DFT (PBEsol) run on orthorhombic Co6Fe5Mn in #65 (remark: doubtful) finished: atomic volume = 10.5 Å³ per atom
PET-OMat-S (machine-learned potential) run on rhombohedral Y4La in #166 finished: atomic volume = 33.3 Å³ per atom
SCAN+rVV10 run on orthorhombic In6Rh4Sc3Zr3 in #38, at 4 GPa finished: atomic volume = 18.9 Å³ per atom
DFT (r2SCAN) run on monoclinic Ni7Pt3Fe2 in #12 finished: atomic volume = 12.1 Å³ per atom
MACE-MPA-0 (machine-learned potential) run on triclinic Cr3As2O8 in #2 (remark: not the ground state) finished: atomic volume = 13.8 Å³ per atom
SOGGA run on orthorhombic NbLi3S2Se2 in #35, -1.6% biaxial strain in the (100) plane finished: atomic volume = 27.5 Å³ per atom
PET-OMat-S (machine-learned potential) run on tetragonal Cu2SrSiS4 in #113 finished: atomic volume = 21.3 Å³ per atom
MACE-MPA-0 (machine-learned potential) run on rhombohedral Ti2Si5C5Sn2 in #160 finished: atomic volume = 14.4 Å³ per atom
DFT (PBEsol) run on Sc6HfZrO2 in Cm finished: atomic volume = 18.3 Å³ per atom
PET-MAD-S 1.6 (machine-learned potential) run on tetragonal Nb5Ge3 in #140, -0.5% biaxial strain in the (100) plane finished: atomic volume = 16.7 Å³ per atom
rigid-ion Morse (force field) run on Mg4Zn3O7 in R-3m, -3% biaxial strain in the (0001) plane finished: atomic volume = 8.9 Å³ per atom
PET-MAD-S 1.6 (machine-learned potential) run on Hf5C4O in R-3m finished: atomic volume = 12.4 Å³ per atom